Within HSE06, the vacancy paired with a substitutional sulfur dopant in diamond cubic Si (charge -1, spin 1/2, about Cs symmetry, nucleus: Si with 4 Si at 2.36 to 2.40 Å, 4.14 Å from the atom with the most spin, mean of 2 alike) (remark: sensitive to the k-mesh) is found to have a net spin on the atom (in its Voronoi cell) of 0.035 electrons, a net s spin on the atom (in its PAW sphere) of 0.004 electrons, a net p spin on the atom (in its PAW sphere) of 0.011 electrons and a net d spin on the atom (in its PAW sphere) of 0.001 electrons. A chlorine substitutional on carbon in 4H-SiC (4H polytype, charge +2, spin 1/2, on the hexagonal site of C, about Cs symmetry, nucleus: Si with 4 C at 1.88 to 1.90 Å and 1 Si at 2.62 Å, 2.62 Å from the atom with the most spin, mean of 2 alike) was studied in HSE06, where its net spin on the atom (in its Voronoi cell) equals 0.051 electrons, its net s spin on the atom (in its PAW sphere) equals 0.003 electrons, its net p spin on the atom (in its PAW sphere) equals 0.001 electrons and its net d spin on the atom (in its PAW sphere) equals 0.013 electrons. Interstitial H next to interstitial O in beta-Si3N4 [P63/m] (charge 0, spin 1/2, about C1 symmetry, nucleus: Si with 4 N at 1.72 to 1.74 Å, 3.04 Å from the atom with the most spin) was studied in r2SCAN on HSE06 geometries (remark: this charge is never the stable one), where its net spin on the atom (in its Voronoi cell) equals 0.000 electrons. Si on Hf's site next to a vacancy of O in monoclinic HfO2 [P21/c] (charge -1, spin 1/2, on the O site with 3 Hf at a mean 2.08 Å, about C1 symmetry, nucleus: Hf with 7 O at 2.03 to 2.25 Å, 3.41 Å from the atom with the most spin) was studied in PBEsol on HSE06 geometries, where its net spin on the atom (in its Voronoi cell) equals 0.011 electrons.